Computed values

Compound, Symmetry, Method, Mean Ni–neighbor distance (8 nearest neighbors) [Å]
Hf₂FeNi₆, C2/m, r²SCAN, 2.504